First-principles data

formula & space group & case & functional & remark & result \\
\hline
reaction of adsorbed cyclo[C(CHCH3)CHCHCHCHCH] with adsorbed O to adsorbed cyclo[C(CHCH2)CHCHCHCHCH] and OH on Mo(110) & - & - & harmonic transition-state theory on rev-vdW-DF2 & this method missed its lab check on barriers & lg(k_f/s⁻¹) at 200 °C, site-normalised, unit coverages 2.2; lg(k_f/s⁻¹) at 300 °C, site-normalised, unit coverages 4.1; lg(k_f/s⁻¹) at 400 °C, site-normalised, unit coverages 5.4; log10(k_rev/s⁻¹) at 300 °C, per site at unit coverages 7.9 \\
single gas-phase pair of neutral Ge and Xe atoms & - & lowest electronic state found, relative to the separated-atom limit & scalar-relativistic MP2 & not checked against measurements & V(r = 1.3 Å) 62.38 eV; V(r = 1.4 Å) 43.33 eV; V(r = 1.5 Å) 30.14 eV; V(r = 1.6 Å) 20.95 eV; V(r = 1.8 Å) 10.06 eV; V(r = 2 Å) 4.739 eV \\
cleavage of hydrogen from surface-bound CH2C, with CHC and H both staying adsorbed, on NiSi2(111) terminated by silicon & - & - & r2SCAN+rVV10//rev-vdW-DF2 & not checked against measurements & reaction energy relative to isolated adsorbed species, without coadsorbate interactions 0.55 eV \\
an interstitial N2 molecule in amorphous InGaZnO4 (cooled at 270 K/ps) & - & charge 0, as an N2 molecule, with N bonded to no metal, and N bonded to no metal & DFT-r2SCAN & a learned potential made the glass & internuclear separation of the bonded N–N pair 1.096 Å; highest defect-mode frequency in the harmonic, fixed-host approximation 2360 1/cm; mean q_Bader of that N -0.04 e \\
monoclinic HfO2 & P21/c & vacancy–Si complex (V_O–Si_Hf), +1 charge state, spin-1/2, at the O site with 3 Hf neighbors at an average distance of 2.08 Å, near-C1 symmetry & DFT-HSE06 & this charge is never the stable one & total net spin on hafnium atoms 0.64 electrons; total net spin on oxygen atoms 0.35 electrons; total net spin on silicon atoms 0.01 electrons \\
hydroxylated α-cristobalite SiO2(101) with 4.9 single silanols per nm² & - & reaction O-WF5* + GeH4 → O-WHF4* + GeH3F (ligand swap with a co-reactant; following O-H* + WF6 → O-WF5* + HF; the grafted W is bonded to one O of the surface), 1.63 nm² supercell & r2SCAN+rVV10 & not checked against measurements & binding energy before reaction (negative if bound) -0.28 eV; energy change on going from the separated reactants to the separated products 1.34 eV; reaction energy from separated reactants to separated products, best site found 1.18 eV; product-complex energy relative to the separated reactants (products adsorbed, not yet desorbed) 0.54 eV; desorption energy of the gas-phase product 0.80 eV \\
amorphous gallium zinc oxide with an atomic Ga:Zn ratio of 1:5 & - & H atom (neighbours Zn at 1.68 Å (which has 3 O), Zn at 2.01 Å (4 O), Zn at 2.16 Å (4 O); nearest O at 2.55 and 2.70 Å) at interstitial H (charge -1; as H on metal; nearest metals Zn at 1.7 Å, Zn at 2.0 Å, Zn at 2.2 Å, Zn at 3.0 Å and Ga at 3.2 Å) & DFT-r2SCAN & such values missed their lab check, which had only other elements; a learned potential made the glass; usually not the lowest form at this charge & nuclear quadrupole coupling constant C_Q of ²H 0.038 MHz; electric field gradient asymmetry parameter 0.16 \\
reaction YCl3(AsH3)(g) → YCl2(AsH3)(g) + Cl(g) & - & - & ωB97M-V//ωB97X-D3(BJ) & not checked against measurements & bond dissociation energy at 0 K 5.75 eV \\
adsorbate layer of NH on Al3Ti(110) with Al termination & - & supercell area of 1.4 nm² & RPBE//rev-vdW-DF2 & not checked against measurements; the surface itself rearranges; at best metastable in rev-vdW-DF2; may be far too high, as forms that rebuild the surface were set aside & average formation energy per adsorbate at a coverage of 15.0 nm⁻², relative to gas-phase NH3 and H2 -0.18 eV \\
(In, Ta) co-doped SrTiO3 perovskite (1 In and 1 Ta on Ti sites per 8 f.u.) & - & minimum-energy configuration among those examined, symmetry P1, at zero applied stress & r2SCAN+rVV10 & not checked against measurements; functionals give different space groups & mean bond distance around In 2.105 Å; shortest In–ligand distance 2.097 Å; effective coordination number (ECoN) of In 6; maximum deviation of indium from its ideal crystallographic position 0.02 Å; maximum deviation of oxygen from its ideal crystallographic position 0.43 Å \\
single gas-phase pair of neutral C and Ti atoms & - & lowest electronic state found, relative to the separated-atom limit & scalar-relativistic r2SCAN & not checked against measurements; r2SCAN's free Ti atom has a configuration that isn't the lowest in CCSD(T) & V(r = 0.6 Å) 192.8 eV; V(r = 0.7 Å) 106.1 eV; V(r = 0.8 Å) 58.39 eV; V(r = 0.9 Å) 31.62 eV; V(r = 1 Å) 16.42 eV; V(r = 1.1 Å) 7.409 eV \\
one additional H atom incorporated in an amorphous Ru50Ta50 matrix & - & averaged over cells, excluding ZPE & PBEsol on rescaled r2SCAN geometries & the same calculation in r2SCAN missed its lab check on diffusion barriers; for H in metallic glasses such barriers are mostly above the measured ones; a learned potential made the glass & E_a,perm (per atom, vs. H2 gas) 0.09 eV; diffusion activation energy E_D 0.55 eV \\
the reaction C2H5* → CH3* + CH2* on Cu(111) & - & - & harmonic transition-state theory on optB88-vdW//rev-vdW-DF2 & the same calculation in rev-vdW-DF2 missed its lab check on barriers & log10(k_1/s⁻¹), forward step, T = 200 °C -3.2; log10(k_1/s⁻¹), forward step, T = 300 °C -0.4; log10(k_1/s⁻¹), forward step, T = 400 °C 1.6; log10(k_rev/s⁻¹) at 300 °C, per site at unit coverages 8.1 \\
ZrGa2-type Al2Ti & - & top-surface normal (101), J in the surface plane, J ⊥ [10-1], single crystal, p = 0, b > a setting & r2SCAN + a Boltzmann size-effect model & not checked against measurements; its bulk resistivity comes from a calculation that missed its lab check & electrical resistivity at T = 295 K for a square cross-section interconnect line with 5 nm width 68.6 micro-ohm cm; electrical resistivity at T = 295 K for a square cross-section interconnect line with 10 nm width 42.0 micro-ohm cm; electrical resistivity at T = 295 K for a square cross-section interconnect line with 20 nm width 28.7 micro-ohm cm \\
gas-phase reaction Si(CH3)3(NHSi(CH3)3) + cyclo[OSiH2OSiH2OSiH2] → Si(CH3)3(NHSiH2OSiH2OSiH2OSi(CH3)3) & - & second reactant: a molecular model of a siloxane ring of three Si; surface modeled: silica & ωB97X-D3(BJ) & - & ΔS_rxn at 298 K and 1 bar -158.3 J/(mol K); ΣZPE(products) − ΣZPE(reactants) 4.2 kJ mol⁻¹ \\
reaction IrCl* → Ir* + Cl* on Ir(111) precovered with 7.8 CO per nm² & - & supercell area of 1.03 nm² & optB88-vdW//rev-vdW-DF2 & the same calculation in rev-vdW-DF2 missed its lab check on clean surfaces' barriers; the layer rearranges into a higher form than its reference, and a lower one may exist & activation energy from the adsorbed reactant 1.41 eV; reverse barrier referenced to the products adsorbed separately 0.63 eV; ΔE_TS relative to the clean surface (gas-phase reference for both) 0.96 eV \\